DFT-LDA predicts that SnZrScC (P-3m1) has a DOS within ~0.2 eV of E_F of 0.441 states/eV per atom.

PET-OMat-S+D3(BJ) (machine-learned potential) gives BaRbAs (P4/nmm) a V/N of 43 A^3/atom.

HSE06 hybrid DFT gives CsMgN3O6 (R3) (remark: without LO-TO splitting) a highest optical phonon frequency at Γ of 1504 cm⁻¹.

DFT (PBEsol) predicts that PdAl (R-3m) has a V/N of 14 A^3/atom.